DFT results

- COOH on Ru(0001) with 0.6 p-cymene nm⁻² preadsorbed, 1.59 nm² cell, cymene: p-cymene: rev-vdW-DF2 net Bader charge on the adsorbate -0.45 e, work function change on adsorption 0.11 eV, highest harmonic wavenumber of the adsorbate 3530 cm-1